Relaxed structures from a DFT study of the reaction Ga(C2H5)3(g) → Ga(C2H5)2* + C2H5* (dissociative adsorption; Ga(C2H5)2 goes to the P atom and C2H5 to the In atom) at two bonded surface atoms (bare In and bare P) on clean InP(111)A-2×2

They can include metastable forms and reference structures, such as a clean host or a free molecule. Learned potentials proposed many of the starting structures, and made any amorphous part.

A slab (C6GaH24In45P48), relaxed in r2SCAN+rVV10 with the first 33 atoms held:
124
Lattice="14.4172 0 0 7.2086 12.4857 0 0 0 30" pbc="T T F"
H 7.209 0 6
H 3.604 2.081 6
H 10.813 2.081 6
H 14.417 4.162 6
H 3.604 6.243 6
H 10.813 6.243 6
H 7.209 8.324 6
H 10.813 10.405 6
H 18.022 10.405 6
P 0 0 7.43
P 7.209 0 7.43
P 3.604 2.081 7.43
P 10.813 2.081 7.43
P 7.209 4.162 7.43
P 14.417 4.162 7.43
P 3.604 6.243 7.43
P 10.813 6.243 7.43
P 7.209 8.324 7.43
P 14.417 8.324 7.43
P 10.813 10.405 7.43
P 18.022 10.405 7.43
In 2.403 0 8.28
In 9.611 0 8.28
In 6.007 2.081 8.28
In 13.216 2.081 8.28
In 2.403 4.162 8.28
In 9.611 4.162 8.28
In 6.007 6.243 8.28
In 13.216 6.243 8.28
In 9.611 8.324 8.28
In 16.82 8.324 8.28
In 6.007 10.405 8.28
In 13.216 10.405 8.28
P 2.455 0.001 10.83
P 9.612 0.002 10.799
P 5.978 2.034 10.834
P 13.187 2.133 10.838
P 2.406 4.164 10.799
P 9.674 4.166 10.835
P 13.185 6.187 10.839
P 5.98 6.295 10.835
P 9.614 8.324 10.798
P 16.88 8.319 10.832
P 20.394 10.355 10.835
P 13.19 10.456 10.832
In 12.038 0.001 11.631
In 1.192 2.065 11.631
In 8.401 2.106 11.625
In 4.83 4.165 11.636
In 8.4 6.225 11.632
In 15.607 6.261 11.633
In 12.041 8.324 11.627
In 8.399 10.422 11.628
In 15.612 10.381 11.622
In 4.8 0 11.8
In 12.013 4.157 11.834
In 4.806 8.324 11.817
P 1.214 2.099 14.185
P 8.401 2.074 14.182
P 4.8 4.168 14.193
P 15.623 6.229 14.188
P 8.42 6.258 14.186
P 12.011 8.326 14.181
P 8.416 10.391 14.182
P 15.632 10.411 14.174
P 19.22 12.478 14.191
P 4.785 -0.001 14.319
P 19.22 8.323 14.342
P 12.007 4.15 14.367
In 0.016 0.004 15
In 7.214 4.173 15.017
In 14.424 8.325 15.004
In 10.771 2.018 15.117
In 3.589 2.124 15.139
In 14.464 4.159 15.148
In 17.997 6.206 15.142
In 10.794 6.291 15.137
In 7.25 8.326 15.135
In 10.79 10.363 15.131
In 18 10.442 15.14
In 14.437 12.476 15.087
P 0.027 0.004 17.588
P 7.521 0 17.644
P 7.217 4.177 17.616
P 14.434 8.339 17.606
P 10.7 1.904 17.728
P 3.476 2.351 17.725
P 14.748 4.191 17.722
P 17.876 6.002 17.729
P 10.685 6.564 17.705
P 7.52 8.334 17.719
P 10.676 10.153 17.718
P 17.887 10.688 17.726
In 2.608 0.01 17.791
In 5.94 1.924 17.796
In 9.795 4.238 17.844
In 13.14 6.104 17.796
In 5.923 6.412 17.8
In 17.015 8.346 17.801
In 5.933 10.262 17.798
In 13.139 10.569 17.774
In 13.186 2.242 17.85
H 12.239 4.351 19.936
H 16.071 12.331 20.066
H 12.564 0.067 20.18
H 7.526 2.066 20.197
H 9.645 4.204 20.335
Ga 10.569 1.709 20.401
H 13.188 1.695 20.413
C 12.403 0.993 20.742
C 8.998 0.595 20.849
C 10.413 3.653 20.906
C 11.738 4.408 20.91
C 7.723 1.41 21.055
H 6.835 0.783 21.199
H 11.632 5.47 21.155
H 12.433 3.969 21.63
H 9.238 0.04 21.765
H 7.799 2.068 21.925
H 9.99 3.647 21.92
C 12.581 0.743 22.244
H 13.577 0.364 22.491
H 11.855 0.01 22.605
H 12.43 1.657 22.826

A slab (C6GaH24In45P48), relaxed in r2SCAN+rVV10 with the first 33 atoms held:
124
Lattice="14.4172 0 0 7.2086 12.4857 0 0 0 30" pbc="T T F"
H 7.209 0 6
H 3.604 2.081 6
H 10.813 2.081 6
H 14.417 4.162 6
H 3.604 6.243 6
H 10.813 6.243 6
H 7.209 8.324 6
H 10.813 10.405 6
H 18.022 10.405 6
P 0 0 7.43
P 7.209 0 7.43
P 3.604 2.081 7.43
P 10.813 2.081 7.43
P 7.209 4.162 7.43
P 14.417 4.162 7.43
P 3.604 6.243 7.43
P 10.813 6.243 7.43
P 7.209 8.324 7.43
P 14.417 8.324 7.43
P 10.813 10.405 7.43
P 18.022 10.405 7.43
In 2.403 0 8.28
In 9.611 0 8.28
In 6.007 2.081 8.28
In 13.216 2.081 8.28
In 2.403 4.162 8.28
In 9.611 4.162 8.28
In 6.007 6.243 8.28
In 13.216 6.243 8.28
In 9.611 8.324 8.28
In 16.82 8.324 8.28
In 6.007 10.405 8.28
In 13.216 10.405 8.28
P 2.459 0.001 10.834
P 9.612 0.002 10.799
P 5.979 2.03 10.836
P 13.187 2.136 10.835
P 9.672 4.163 10.837
P 16.818 4.163 10.799
P 13.182 6.187 10.839
P 5.981 6.287 10.831
P 9.611 8.326 10.8
P 16.877 8.326 10.831
P 5.981 10.354 10.834
P 13.182 10.453 10.832
In 12.041 0.002 11.623
In 1.19 2.062 11.632
In 8.4 2.103 11.631
In 4.826 4.16 11.631
In 8.401 6.225 11.631
In 15.606 6.266 11.628
In 12.036 8.321 11.635
In 8.4 10.427 11.636
In 15.603 10.386 11.623
In 4.804 -0.001 11.812
In 12.011 4.158 11.833
In 4.808 8.318 11.801
P 8.409 2.076 14.19
P 15.624 2.096 14.187
P 4.792 4.159 14.186
P 15.623 6.241 14.181
P 8.418 6.259 14.185
P 12 8.317 14.191
P 8.417 10.402 14.193
P 15.618 10.419 14.175
P 19.223 12.469 14.179
P 4.813 8.305 14.321
P 12.008 12.482 14.335
P 12.006 4.148 14.366
In 0.006 0.009 15.021
In 7.206 4.174 15.007
In 14.416 8.33 15.006
In 7.244 0.003 15.126
In 10.786 2.007 15.114
In 3.581 2.116 15.135
In 14.466 4.171 15.135
In 3.579 6.201 15.135
In 10.785 6.278 15.149
In 7.253 8.33 15.134
In 10.793 10.362 15.142
In 18.003 10.418 15.093
P 14.422 0.017 17.623
P 7.198 4.186 17.601
P 14.421 8.35 17.609
P 7.512 0.033 17.705
P 10.71 1.874 17.725
P 3.449 2.353 17.719
P 14.757 4.211 17.701
P 17.872 6.002 17.722
P 10.668 6.529 17.725
P 7.512 8.346 17.718
P 10.675 10.157 17.728
P 17.874 10.676 17.655
In 2.589 0.008 17.801
In 5.912 1.949 17.794
In 13.182 2.28 17.848
In 13.135 6.108 17.797
In 5.915 6.427 17.792
In 17.001 8.343 17.783
In 20.332 10.267 17.785
In 13.137 10.586 17.798
In 9.769 4.198 17.853
H 12.074 4.482 19.936
H 16.205 11.453 19.972
H 8.341 2.325 20.236
H 13.429 2.248 20.296
H 18.71 11.622 20.314
Ga 10.812 1.599 20.4
H 9.35 3.754 20.422
C 9.205 2.72 20.78
C 12.53 2.556 20.859
C 12.411 4.076 20.897
C 18.008 12.181 20.941
C 16.648 11.489 20.97
H 13.353 4.577 21.146
H 16.713 10.46 21.341
H 11.666 4.39 21.632
H 15.941 12.019 21.614
H 12.756 2.178 21.865
H 18.452 12.186 21.946
C 8.922 2.763 22.285
H 8.048 3.373 22.532
H 8.739 1.76 22.678
H 9.769 3.173 22.843

A slab (C6GaH24In45P48), relaxed in r2SCAN+rVV10 with the first 33 atoms held:
124
Lattice="14.4172 0 0 7.2086 12.4857 0 0 0 30" pbc="T T F"
H 7.209 0 6
H 3.604 2.081 6
H 10.813 2.081 6
H 14.417 4.162 6
H 3.604 6.243 6
H 10.813 6.243 6
H 7.209 8.324 6
H 10.813 10.405 6
H 18.022 10.405 6
P 0 0 7.43
P 7.209 0 7.43
P 3.604 2.081 7.43
P 10.813 2.081 7.43
P 7.209 4.162 7.43
P 14.417 4.162 7.43
P 3.604 6.243 7.43
P 10.813 6.243 7.43
P 7.209 8.324 7.43
P 14.417 8.324 7.43
P 10.813 10.405 7.43
P 18.022 10.405 7.43
In 2.403 0 8.28
In 9.611 0 8.28
In 6.007 2.081 8.28
In 13.216 2.081 8.28
In 2.403 4.162 8.28
In 9.611 4.162 8.28
In 6.007 6.243 8.28
In 13.216 6.243 8.28
In 9.611 8.324 8.28
In 16.82 8.324 8.28
In 6.007 10.405 8.28
In 13.216 10.405 8.28
P 2.456 0.001 10.833
P 9.612 0.003 10.799
P 5.974 2.033 10.833
P 13.188 2.132 10.837
P 2.405 4.163 10.8
P 9.672 4.165 10.836
P 13.187 6.191 10.837
P 5.979 6.293 10.835
P 9.613 8.324 10.799
P 16.88 8.321 10.833
P 5.978 10.352 10.834
P 13.189 10.457 10.831
In 1.192 2.064 11.634
In 8.395 2.105 11.622
In 4.83 4.164 11.637
In 8.398 6.225 11.634
In 15.608 6.261 11.635
In 12.04 8.326 11.626
In 8.399 10.423 11.632
In 15.61 10.383 11.624
In 19.248 12.484 11.627
In 4.801 0 11.807
In 12.015 4.161 11.821
In 4.806 8.323 11.817
P 1.215 2.096 14.191
P 8.392 2.072 14.178
P 4.8 4.167 14.195
P 15.625 6.23 14.191
P 8.417 6.259 14.189
P 12.01 8.33 14.179
P 8.415 10.393 14.187
P 15.629 10.411 14.176
P 19.221 12.475 14.186
P 4.794 0 14.328
P 4.804 8.323 14.341
P 12.012 4.16 14.351
In 0.013 0.004 15.009
In 7.213 4.173 15.021
In 14.422 8.325 15.005
In 10.772 2.029 15.075
In 3.591 2.122 15.143
In 14.464 4.16 15.145
In 3.583 6.206 15.144
In 10.795 6.294 15.131
In 7.249 8.327 15.142
In 10.79 10.365 15.133
In 17.998 10.439 15.137
In 14.446 12.473 15.112
P 0.017 0.004 17.604
P 7.219 4.172 17.623
P 14.427 8.33 17.606
P 10.686 1.881 17.674
P 3.478 2.345 17.728
P 14.736 4.182 17.728
P 17.875 5.994 17.729
P 10.678 6.553 17.7
P 7.512 8.335 17.726
P 10.669 10.149 17.718
P 17.873 10.68 17.719
P 14.731 12.476 17.679
In 2.602 0.006 17.796
In 5.943 1.921 17.807
In 13.166 2.242 17.818
In 9.803 4.224 17.822
In 13.13 6.096 17.799
In 5.923 6.407 17.807
In 17.008 8.336 17.798
In 20.338 10.261 17.808
In 13.133 10.562 17.781
H 19.237 12.333 19.973
H 8.036 2.007 20.052
H 11.877 4.178 20.065
Ga 10.566 1.917 20.346
H 8.497 0.414 20.618
H 10.239 4.53 20.591
H 12.995 1.097 20.745
C 11.076 3.83 20.73
C 12.012 0.608 20.76
C 8.677 1.482 20.77
H 18.028 11.913 22.148
C 18.991 12.43 22.121
C 8.315 1.905 22.196
C 11.558 3.911 22.186
H 8.446 2.981 22.341
H 12.422 3.262 22.348
H 7.276 1.672 22.45
H 19.764 11.693 22.362
H 11.851 4.925 22.474
H 11.775 0.677 22.933
H 8.942 1.405 22.939
H 10.781 3.59 22.884
